- C40 WAl2, 2 GPa: DFT (PBEsol) electronic density of states near the Fermi level (within about 0.2 eV) 0.729 states/eV per atom
- YMnC (P42/mmc): r2SCAN+rVV10 (remark: not the ground state) electronic density of states near the Fermi level (within about 0.2 eV) 0.456 states/eV per atom, spin polarization ratio near the Fermi energy -29.00 %, maximum atom-resolved spin moment 2.892 μB
- Nb3B4 (Immm), +2% biaxial strain in the (100) plane: MS0 electronic density of states near the Fermi level (within about 0.2 eV) 0.306 states/eV per atom
- Fe2Pd3Ni3 (Pm): DFT (PBEsol) electronic density of states near the Fermi level (within about 0.2 eV) 1.042 states/eV per atom, spin polarization ratio near the Fermi energy -63.75 %, maximum atom-resolved spin moment 2.755 μB
- WAu5 (P-62m), (0001) in-plane biaxial strain of +2.4%: MN12-L electronic density of states near the Fermi level (within about 0.2 eV) 0.524 states/eV per atom
- Ti2VAu (P4/mmm): vdW-DF3-opt1 electronic density of states near the Fermi level (within about 0.2 eV) 1.047 states/eV per atom, mean Fermi velocity ⟨v_F⟩ 3.044 10⁵ m/s, E − E(P42/mmc) 18.83 meV per atom
- FeCo2Pb (Fm-3m), with the lattice vectors of FeCo2Ga: hybrid DFT (HSE06) electronic density of states near the Fermi level (within about 0.2 eV) 0.104 states/eV per atom, spin polarization ratio near the Fermi energy 99.98 %, Hill shear modulus 112.2 GPa, aggregate Young's modulus Y (VRH) 301.2 GPa, elastic stiffness constant C11 413.9 GPa, elastic stiffness constant C12 270.8 GPa
- Co4Ga3Al (R-3m), 3 GPa: DFT (PBEsol) electronic density of states near the Fermi level (within about 0.2 eV) 0.630 states/eV per atom
- LaRu2In2B (P4/mmm): DFT (PBEsol) electronic density of states near the Fermi level (within about 0.2 eV) 0.355 states/eV per atom
- TlKIn2O2 (Cm): DFT (PBEsol) electronic density of states near the Fermi level (within about 0.2 eV) 0.133 states/eV per atom
- SrSnS3 (Pm-3m), at 12 GPa: DFT (LDA) electronic density of states near the Fermi level (within about 0.2 eV) 0.316 states/eV per atom, Hill shear modulus 43.90 GPa, aggregate Young's modulus Y (VRH) 117.5 GPa, elastic stiffness constant C11 241.7 GPa, elastic stiffness constant C12 60.66 GPa, elastic stiffness constant C44 25.79 GPa
- Mo3CAs (Cmcm): DFT (LDA) electronic density of states near the Fermi level (within about 0.2 eV) 0.747 states/eV per atom